First-principles data

Compound & Case & Method & Remark & Transition level above valence band of amorphous In2O3 (+2/+1) [eV] \\
\hline
O vacancy with Mg in place of Hf beside it near the interface of amorphous HfO2 on amorphous In2O3 & 0.6 angstroms inside the In2O3 (amorphous) from interface 1 & hybrid DFT (HSE06) & one site in one model; a metastable level; the glass itself may hold the carrier; involves a charge at which the stack's own anions bond to each other; this method missed its lab check & 1.75 \\